First-principles data

At the HSE06 on r2SCAN geometries level, an O atom (neighbours Zn at 1.85 Å (which has 3 O), In at 2.03 Å (4 O), In at 2.22 Å (6 O); 3.19 Å from the defect) at an O vacancy (charge +2; the missing O was bonded to 2 In and 1 Zn; nearest metals Zn at 2.0 Å, In at 2.0 Å, In at 2.6 Å, Ga at 3.1 Å and Ga at 3.2 Å) in amorphous InGaZnO4 (cooled at 270 K/ps) (remark: such values missed their lab check; a learned potential made the glass) shows a ¹⁷O quadrupolar coupling constant C_Q of 6.16 MHz and a quadrupolar asymmetry parameter η$_Q$ of 0.48.